DFT results

heavily cadmium-doped 3C-SiC (F-43m) with 1.56% silicon-site substitution (7.6×10²⁰ cm⁻³), without spin-orbit coupling, periodic arrangement of neutral dopant atoms, undoped bulk r2SCAN cell dimensions by TASK on r2SCAN geometries (remark: not checked against measurements; the valence band edge is ill-defined) -> calculated mean energy of the lowest minority-spin impurity band in the gap (above the valence band edge) 0.36 eV, calculated bottom of the lowest minority-spin impurity band in the gap (above the valence band edge) 0.18 eV, calculated top of the lowest minority-spin impurity band in the gap (above the valence band edge) 0.84 eV, filling of the lowest minority-spin impurity band in the gap 92 %, share on Cd of the lowest minority-spin impurity band in the gap 20 %, share on Cd's neighbors of the lowest minority-spin impurity band in the gap 41 %